Computed values

rhombohedral InGa4P5 (R3m, #160), (11-20) surface plane, 7.8 Å film by HISS => ionization potential 6.08 eV
Hf3RhCu2, (110) surface slab, about 9 Å thick ({110} on the underlying cubic axes), with Ni for the outermost Cu by r2SCAN => density of states within about 0.2 eV of the Fermi level 0.753 states/eV per atom
tetragonal ZrSnO4 (I-4m2, #119) by HSE06 => calculated band gap 5.03 eV
orthorhombic CuGeO3 (Pmma), sheet, 2 layers by rMS-RPBEl (remark: not the ground state) => electron affinity 5.51 eV
Mg4Pt5Cu (P4/mmm) by MACE-MPA-0 (machine-learned potential) => lowest optical phonon at the zone centre (negative if imaginary) 44.38 cm⁻¹
trigonal BaOsTeO6 (P312, #149), neutral native O interstitial, 27-atom cell by HSE03 => calculated widest gap near the Fermi level 1.252 eV, calculated gap between filled and empty levels 1.252 eV, net spin moment of the cell 2 μB, largest spin moment on one atom 0.612 μB
monoclinic IrRu4Ni3 (P2/m, #10) by HSE12 => density of states within about 0.4 eV of the Fermi level 0.704 states/eV per atom
tetragonal YNbSi (I4/mmm, #139), (0 0 1) surface plane, 15.5 Å film by r2SCAN+SOC => work function 2.60 eV
cubic BaSrAgSb (F-43m, #216), neutral Sr antisite on the Sb site, 32-atom cell by PBEsol+D3(BJ) => calculated gap between filled and empty levels 0.000 eV
orthorhombic Y4Pd3Ge (Pmm2, #25) by HISS => density of states within about 0.4 eV of the Fermi level 0.522 states/eV per atom
orthorhombic La2PdCu3Sn4 (C222, #21), Al replacing Sn (site 2 of 3), 1 in 12 by r2SCAN => substitution energy -0.08 eV
tetragonal MoCuAl2 (P4/mmm, #123), neutral Cu vacancy, 32-atom cell, from the pure elements by HSE06 (remark: doubtful: it includes the strain energy of another functional's geometry) => formation energy 1.48 eV
trigonal NiAuAgIn2 (P3m1, #156), (11-20) surface plane, 6.6 Å film by PBEsol => work function 4.52 eV
monoclinic MgTiNb2O8 (C2, #5) by HSE06 => calculated widest gap near the Fermi level 4.126 eV, calculated gap between filled and empty levels 4.126 eV
tetragonal Au3Cu2Ge (P4/mmm, #123), Pb replacing Ge, 1 in 4 by r2SCAN-L => density of states within about 0.4 eV of the Fermi level 0.315 states/eV per atom
monoclinic KCu2NbSe4 (Pm, #6), Ni replacing Cu (site 2 of 2), 1 in 8 by HSE06 => lattice constant a 5.731 Å, lattice constant b 7.830 Å, lattice constant c 10.05 Å, mean distance from the doped site to its 4 nearest neighbours 2.429 Å, change in volume per atom -0.194 %
hexagonal ZrTiAs2 (P63mc, #186) by PBEsol (remark: without LO-TO splitting) => highest zone-center phonon 296 cm-1
orthorhombic La2Cu2O5 (Pbam, #55) by HSE12s => density of states within about 0.4 eV of the Fermi level 0.192 states/eV per atom
monoclinic MgPd7Sb2As2 (C2/m, #12), Pb replacing As, 1 in 8 by optB88-vdW (remark: doubtful: it includes the strain energy of another functional's geometry) => substitution energy 0.70 eV
α-V2O5 (Pmmn), Ru substituting for V, 1 in 8 by PBEsol+DMFT => largest lasting moment of a d shell in the paramagnet 0.711 μB, largest instantaneous moment of a d shell 1.585 μB
WOF3, V substituting for W in a sheet, 1 in 4 by r2SCAN => density of states within about 0.4 eV of the Fermi level 0.233 states/eV per atom, spin polarisation near the Fermi level 3.39 %, net spin moment of the cell 0.230 μB, largest spin moment on one atom 0.996 μB
monoclinic CdHgTeS (Cc, #9) by PET-OMat-S (machine-learned potential) => volume 31.2 Å³/atom
tetragonal La2Ni4GeSi3 (P-4m2, #115), neutral Ni vacancy (site 1 of 3), 30-atom cell, from the pure elements by MACE-MPA-0 (machine-learned potential) => formation energy 1.69 eV
monoclinic Sc2In3AlN6 (P2/m, #10), Ge replacing In (site 1 of 2), 1 in 6 by BEEF-vdW => substitution energy 0.54 eV